(allyl)(cyclopentadienyl)palladium adsorbed on hydroxylated α-Al2O3(0001), with 15.3 bridging OH per nm², molecular adsorption, coverage 0.73 nm⁻² by r2SCAN+rVV10 => surface deformation energy 0.02 eV, adsorbate contribution to the deformation energy 0.01 eV, interaction energy of adsorbate and substrate frozen in their adsorbed geometries -0.91 eV, Ec^nl contribution to E_ads -0.45 eV
N,N'-di-tert-butylacetamidine adsorbed on α-cristobalite SiO2(101) with 4.9 single silanols per nm², molecular adsorption, coverage 0.61 nm⁻² by r2SCAN+rVV10 => surface deformation energy 0.45 eV, adsorbate contribution to the deformation energy 0.23 eV, interaction energy of adsorbate and substrate frozen in their adsorbed geometries -1.90 eV, Ec^nl contribution to E_ads -0.49 eV
octafluorocyclobutane adsorbed on Si(100)-(2×1), with one Cl on each dimer atom, molecular adsorption, coverage 0.85 nm⁻² by r2SCAN+rVV10 => surface deformation energy 0.00 eV, adsorbate contribution to the deformation energy 0.00 eV, interaction energy of adsorbate and substrate frozen in their adsorbed geometries -0.25 eV, Ec^nl contribution to E_ads -0.20 eV
trisilylamine adsorbed on amorphous Si3N4 with 4.3 NH2 and 4.3 NH per nm², molecular adsorption, coverage 0.86 nm⁻² by r2SCAN+rVV10 (remark: one small patch, and a learned potential made the glass; the surface is metastable, as it has a lower form) => surface deformation energy 0.05 eV, adsorbate contribution to the deformation energy 0.20 eV, interaction energy of adsorbate and substrate frozen in their adsorbed geometries -0.94 eV, Ec^nl contribution to E_ads -0.40 eV